monoclinic HfO₂ in P2₁/c, #14, Hf self-interstitial, net spin 0 μB at charge +2 and 1 μB at charge +1
functional: DFT-HSE06
remark: a lower electronic state was found; such energies were too low in their lab check
vertical transition energy for radiative electron capture, initial charge state +2: 0.66 eV
vertical optical transition energy for electron ionization at q = +1: 2.24 eV